Simulation summary

| formula | space group | system | functional | remark | result |
|---|---|---|---|---|---|
| hafnium disilicide | Cmcm | self-supporting film (orientation (001), thickness 1.82 nm), 10-layer slab at 300 K, current in the [11̄0] direction | r2SCAN | not checked against measurements | ballistic conductance per width (Fermi level shifted by -0.2 eV) 5.66 G₀/nm; ballistic conductance per width (Fermi level shifted by -0.1 eV) 5.52 G₀/nm; ballistic conductance per width (Fermi level shifted by +0.1 eV) 2.89 G₀/nm; ballistic conductance per width (Fermi level shifted by +0.2 eV) 1.80 G₀/nm |
| Al3Sc | Pm-3m | Bi migration by the vacancy mechanism, on Al's site, paired with a vacancy of Al | optB86b-vdW on r2SCAN geometries | not checked against measurements; activation energies built on it missed their lab check | migration barrier (in all three dimensions) 1.10 eV; top of the highest hop in which the guest moves (above the lowest guest-vacancy pair) 0.74 eV |
| a-In–Ga–Zn–O with cation ratio In:Ga:Zn = 4:1:1 | - | In atom (with a share of the trapped electrons; neighbours O at 2.06, 2.21, 2.25 and 2.29 Å; nearest metal In at 2.87 Å; 1.88 Å from the defect) at an O vacancy (charge 0; the missing O was bonded to 3 In and 1 Zn; nearest metals In at 1.9 Å, In at 2.2 Å, Zn at 2.5 Å, In at 2.6 Å and Ga at 3.2 Å) | LAK on r2SCAN geometries | such values missed their lab check, which had only other elements; a learned potential made the glass | quadrupole coupling C_Q of ¹¹⁵In -298 MHz; field-gradient asymmetry η 0.41 |
| the aqueous cleavage of the Si-O bond of Si(OSiH3)(OH)2-OH (a cluster model of SiO2) by water | - | 3 further explicit waters, in pure water, associative path | PBE0-D3(BJ)/SMD//B3LYP-D4 | this method missed its lab check | Gibbs energy of the reactant complex relative to the separated reactants (25 °C) 5.6 kJ/mol; Gibbs energy of the first transition state relative to the separated reactants (Si-O forms, 25 °C) 56.8 kJ/mol; Gibbs energy of the first intermediate relative to the separated reactants (adduct, 25 °C) 55.1 kJ/mol; Gibbs energy of the second intermediate relative to the separated reactants (adduct, 25 °C) 79.2 kJ/mol; Gibbs energy of the third intermediate relative to the separated reactants (adduct, 25 °C) 53.9 kJ/mol; Gibbs energy of the fourth transition state relative to the separated reactants (Si-O breaks, 25 °C) 58.6 kJ/mol |